First-principles data

Formula & Symmetry & Case & Theory & Remark & Incompressibility [GPa] \\
\hline
PdNi$_{12}$Ag$_3$ & P4/mmm & - & PET-OMat-S (machine-learned potential) & - & 173 \\
Ir$_2$Co$_3$ & I4/mmm & - & PET-OMat-S (machine-learned potential) & - & 223 \\
MnFe$_3$N$_4$ & Pc & - & MACE-MPA-0 (machine-learned potential) & - & 81 \\
CaEu$_2$Al$_6$Ge$_6$ & P-31m & - & PET-OMat-S (machine-learned potential) & - & 55 \\
RaAg$_2$SiSe$_4$ & I222 & - & PET-MAD-S 1.6 (machine-learned potential) & doubtful: it relaxed to a cell whose proportions differ from the given one's by over 8% & 43 \\
CuCo$_3$Au$_3$In$_3$ & P3m1 & - & PET-OMat-S (machine-learned potential) & - & 99 \\
Sr$_4$AuAg$_3$ & Pmm2 & on the lattice of Sr4AuZn3 & SevenNet-0 (machine-learned potential) & - & 29 \\
MnNi$_5$ & Cmmm & - & PET-OMat-S (machine-learned potential) & - & 175 \\
MgSc2SiS6 & R-3 & - & r2SCAN meta-GGA & - & 70 \\
TiNiZn$_4$Cd$_2$ & P4/mmm & - & MACE-MPA-0 (machine-learned potential) & doubtful: it relaxed to a cell whose proportions differ from the given one's by over 8% & 91 \\
InGaTe$_2$ & P3m1 & - & rev-vdW-DF2 & - & 23 \\
TiCo$_5$ & Cm & - & MACE-MPA-0 (machine-learned potential) & - & 181 \\
FeCo$_2$Pd & P4/mmm & - & EAM (force field) & - & 166 \\
Ti7Ni & Im-3m & - & PET-OMat-S (machine-learned potential) & - & 107 \\
Ni$_4$Mn$_3$Fe & I4/mmm & - & r2SCAN meta-GGA & doubtful: it relaxed to a cell whose proportions differ from the given one's by over 8% & 152 \\
Pt$_2$Mg$_3$ & P-3m1 & - & PET-OMat-S (machine-learned potential) & - & 85 \\
TiZr$_3$S$_6$Se$_2$ & R-3m & - & vdW-DF2 & - & 41 \\
Ba$_4$Sr$_6$CoPd & Pmmm & - & MACE-MPA-0 (machine-learned potential) & - & 14 \\
Co$_2$NiCu$_2$ & R-3m & - & SevenNet-0 (machine-learned potential) & - & 207 \\
TiOsFeAl & F-43m & - & r2SCAN meta-GGA & - & 207 \\
BaIn$_6$Pb$_2$ & P4/mmm & - & PET-OMAD-S (machine-learned potential) & doubtful: it relaxed to a cell whose proportions differ from the given one's by over 8% & 34 \\
LaY2Co4Pb2 & C2/m & - & SevenNet-l3i5 (machine-learned potential) & - & 79 \\
Sr$_4$Te$_3$ & R-3m & - & DFT (PBEsol) & - & 27 \\
Ta$_4$Mo$_3$W & P4/mmm & - & PET-OMAD-S (machine-learned potential) & - & 219 \\
Co$_7$Ge & Fm-3m & - & PET-OMat-S (machine-learned potential) & - & 140 \\
HfPtGe & Pnma & - & r2SCAN meta-GGA & - & 193 \\
Ni$_3$Pd$_3$Ga$_2$ & Pmmm & - & HSEsol & doubtful & 174 \\
V$_5$CrFe$_4$ & P4/mmm & - & rVV10 & - & 215 \\
CsRbAgBi & Amm2 & - & DFT (PBEsol) & - & 14 \\
Ca$_2$Cu$_3$Ga & R-3m & - & SevenNet-l3i5 (machine-learned potential) & - & 62 \\
Ca$_2$CoNi$_3$ & C2/m & - & r2SCAN meta-GGA & - & 92 \\
Cs$_2$MnF$_4$ & I4/mmm & - & r2SCAN meta-GGA & - & 40 \\